Task: estimate the r2SCAN result for LaYSc2In4 in R-3m.
Answer: volume 25.6 Å3/atom

Q: What does r2SCAN shifted to the HSE06 gap give for Rb2YBiO4 in P2/m?
A: The direct-transition absorption onset at α = 1 × 10⁴ cm⁻¹ is 3.45 eV, the computed offset of the absorption onset above the band gap is 0.58 eV, the direct-transition absorption onset at α = 10 × 10⁴ cm⁻¹ is 4.38 eV, the direct-transition absorption coefficient α(589 nm) is 0.00 per μm and the limiting efficiency of a 0.5-micrometre-thick solar cell based on the direct absorption spectrum is 1.1 %.

Q: What does r2SCAN give for HfNiZn2 in Cmcm?
A: The abs. cross section per particle volume (small sphere in water, 400–700 nm) is 15 μm²/μm³ and the abs. cross section per particle volume (small sphere in water, 700–1350 nm) is 5.8 μm²/μm³.

Task: estimate the r2SCAN result for LiCu3MnSe4 in P-43m.
Answer: zz component of the Se electric-field-gradient tensor in its principal axis system -3.90 ×10²¹ V/m² and selenium electric field gradient (EFG) asymmetry parameter 0.00

Q: What does HSE06 give for dilead oxycarbonate in P212121?
A: The computed E_g is 4.51 eV.

Task: estimate the GW (G0W0 from r2SCAN) result for Rb2Li2SiO4 in P-1.
Answer: computed minimum direct energy gap 7.32 eV, VBM quasiparticle weight Z 0.80, quasiparticle weight at the conduction band minimum 0.87, computed SOC-corrected band gap 7.22 eV and computed E_g^dir (with SOC) 7.32 eV

Q: What does r2SCAN+rVV10 give for C14H7N3O6 in P2/c?
A: The computed E_g is 2.35 eV.

Task: estimate the r2SCAN+rVV10 result for C10H20N2O3 in P1.
Answer: ΔH_f -0.34 eV/atom

Task: estimate the r2SCAN result for Ca2MgIr2In3 in Cm (remark: metallic, and in good metals electrons carry most of the heat).
Answer: Pugh ratio (K/G) 2.17, longitudinal wave speed c_L 3.77 km/s, transverse sound velocity 2.02 km/s, average speed of sound 2.25 km/s, T_Debye 238 K and lower limit of lattice thermal conductivity 0.55 W/(m K)

Task: estimate the r2SCAN result for Mn3Ni12Si in P4/mmm.
Answer: computed E_g 0.00 eV

Q: What does r2SCAN+U give for ordered NaW0.5Mo0.5O3 in P21/c?
A: The W 5d orbital occupancy per atom is 3.1, the occupied W 5d band center relative to the valence band maximum is -5.77 eV, the Mo 4d orbital occupancy per atom is 3.7, the occupied Mo 4d band center relative to the valence band maximum is -4.14 eV, the O 2p orbital occupancy per atom is 5.0 and the occupied O 2p band center relative to the valence band maximum is -4.02 eV.

Q: What does HSE06 give for (C4H4N2)(C4H4O4) in P-1?
A: The computed E_g is 4.40 eV.

Q: What does r2SCAN give for LaNiRh2 in R-3m?
A: The density of states at the Fermi level is 0.64 per eV per atom.

Task: estimate the r2SCAN+rVV10 result for Ba5Bi2O2 in C2/m.
Answer: Ba 5p orbital occupancy per atom 5.9, occupied Ba 5p band center relative to the valence band maximum -13.20 eV, Bi 6s orbital occupancy per atom 1.8, occupied Bi 6s band center relative to the valence band maximum -9.28 eV, Bi 6p orbital occupancy per atom 4.8 and occupied Bi 6p band center relative to the valence band maximum -0.76 eV

Task: estimate the r2SCAN result for BaIn2Al2 in P4/nmm.
Answer: Ba 5d partial density of states at the Fermi level per eV per Ba atom 0.18, In 5s partial density of states at the Fermi level per eV per In atom 0.036, In 5p partial density of states at the Fermi level per eV per In atom 0.18 and Al 3p partial density of states at the Fermi level per eV per Al atom 0.17

Q: What does r2SCAN+rVV10 shifted to the HSE06 gap give for TlGdSe4 in P4/nbm?
A: The computed offset of the absorption onset above the band gap is 1.08 eV, the direct-transition absorption onset at α = 10 × 10⁴ cm⁻¹ is 2.53 eV, the direct-transition absorption coefficient α(589 nm) is 0.00 per μm and the limiting efficiency of a 0.5-micrometre-thick solar cell based on the direct absorption spectrum is 7.8 %.

Task: estimate the r2SCAN result for MgCu2Si in Cmcm.
Answer: volume 14.4 Å3/atom

Q: What does r2SCAN give for Li2TmScSe4 in P2/m?
A: The mean Bader charge on lithium atoms is 0.91 e, the mean Bader charge on thulium atoms is 1.90 e, the mean Bader charge on scandium atoms is 1.82 e and the mean Bader charge on selenium atoms is -1.38 e.

Task: estimate the r2SCAN result for ScMgSn4 in I4/mcm.
Answer: CIELAB lightness 81, a* 3, CIELAB b* 1 and CIELAB chroma C* 3

Task: estimate the r2SCAN result for SrPdAuGa2 in P4/nmm.
Answer: interband part of Im ε(ω) at a photon energy of 0.5 eV 82, interband part of Im ε(ω) at a photon energy of 0.75 eV 54, interband part of Im ε(ω) at a photon energy of 1 eV 37, interband part of Im ε(ω) at a photon energy of 1.25 eV 30, interband part of Im ε(ω) at a photon energy of 1.5 eV 21 and interband part of Im ε(ω) at a photon energy of 2 eV 14

Q: What does r2SCAN give for Ge19P4Br4 clathrate?
A: The n-type DOS effective mass is 0.99 m_e, the CB effective density of states at 300 K is 2.5e+19 per cm³, the spacing of the two lowest CBs is 0.11 eV, the valence-band hole effective mass is 2.7 m_e, the effective hole mass for density of states calculations is 7.7 m_e and the valence-band effective DOS at 300 K is 5.4e+20 per cm³.

Task: estimate the r2SCAN+rVV10 result for RaH2Br4 in Fdd2.
Answer: energy above the convex hull 54 meV atom⁻¹, energy of cohesion 2.93 eV/atom, mass density 4.74 g/cm³ and ΔH_f (incl. SOC) -1.168 eV/atom

Q: What does r2SCAN+rVV10 give for BiHfSe in P3m1?
A: The magnitude of e²qQ/h at the Hf site is 646 MHz, the highest pure quadrupole resonance frequency of hafnium is 138 MHz, the zz component of the Se electric-field-gradient tensor in its principal axis system is 3.13 ×10²¹ V/m² and the selenium electric field gradient (EFG) asymmetry parameter is 0.00.

Q: What does r2SCAN give for Hf2Mn in C2/m?
A: The largest magnetic moment from the spin density integrated over an atomic sphere is 3.53 Bohr magnetons.

Task: estimate the r2SCAN result for RbEuW2O8 in C2/c.
Answer: volume 13.7 Å3/atom

Q: What does r2SCAN+rVV10 give for C24H12F8I2N6O2 in P-1?
A: The volume is 11.4 Å3/atom.

Q: What does r2SCAN give for CaCuAgSi2 in I-4m2?
A: The average Bader volume of Ca is 13.4 Å3, the average Bader volume of Cu is 15.4 Å3, the average Bader volume of Ag is 20.0 Å3 and the average Bader volume of Si is 19.6 Å3.

Task: estimate the r2SCAN+rVV10 result for Lu4Po3S4 in C2/m.
Answer: ΔH_f -1.78 eV/atom

Task: estimate the r2SCAN result for CaLaMg in I4mm.
Answer: ΔH_f -0.03 eV/atom

Q: What does r2SCAN+U give for MnGaRuO6 in P42nm?
A: The average Bader volume of Mn is 6.7 Å3, the average Bader volume of Ga is 6.8 Å3, the average Bader volume of Ru is 9.7 Å3 and the average Bader volume of O is 11.1 Å3.

Q: What does r2SCAN give for Ti4GaC2Se in P-6m2?
A: The minimum titanium–carbon bond distance d_min is 2.13 Å, the minimum titanium–selenium bond distance d_min is 2.59 Å and the minimum titanium–gallium bond distance d_min is 2.83 Å.

Q: What does r2SCAN+U+rVV10 give for Tl2MoI4Cl2 in P-1?
A: The volume is 33.6 Å3/atom.